Simulation summary

| crystal | symmetry | case | theory | remark | highest phonon wavenumber at q = 0 (without LO–TO splitting) [cm-1] |
|---|---|---|---|---|---|
| BaFeTeO6 | P312 | - | PBEsol | doubtful; without LO-TO splitting | 668 |
| CsSrH2F | P4/mmm | - | SOGGA | without LO-TO splitting | 1062 |
| GaSbO4 | C2/m | on the lattice of ScSbO4 | PBEsol | without LO-TO splitting | 778 |
| ordered Mg0.5Cd0.25Zn0.25Te | P-4m2 | +1% (110) biaxial strain | PBEsol | without LO-TO splitting | 287 |
| ordered In0.75Ga0.25Se0.75S0.25 | R3m | P = 2 GPa | PET-OMat-S+D3(BJ) (machine-learned potential) | without LO-TO splitting | 278 |
| CrAs2 | C2/m | +1.5% uniaxial strain along [001] | PET-OMat-S (machine-learned potential) | without LO-TO splitting | 332 |
| BaAg2InSn | I-4m2 | - | PET-MAD-S 1.6 (machine-learned potential) | without LO-TO splitting | 133 |
| RbNa2H3 | Immm | on the lattice of CsNa2H3 | PBEsol | without LO-TO splitting | 902 |
| TaNbMn | Imma | - | HISS | doubtful: the cell isn't fully relaxed; without LO-TO splitting | 353 |
| Ba2TlSbO6 | I4/m | - | r2SCAN | without LO-TO splitting | 702 |
| stannite Cu2ZnGeSe4 | I-42m | - | CHGNet 0.3.0+D3(BJ) (machine-learned potential) | without LO-TO splitting | 196 |
| H | P63/mmc | P = 1 GPa | rVV10 | without LO-TO splitting | 4362 |
| La2CuAsS5 | Ima2 | in the La2CuSbS5 lattice | r2SCAN | without LO-TO splitting | 380 |
| AuLi3 | Pm-3m | - | HSE06 | without LO-TO splitting | 408 |
| TiTe3 | P4/mmm | - | SevenNet-0 (machine-learned potential) | without LO-TO splitting | 94 |
| ordered Cd0.4Zn0.6Te | I-4m2 | sheared by +3.6% between the [100] and [001] axes | MACE-MPA-0 (machine-learned potential) | without LO-TO splitting | 178 |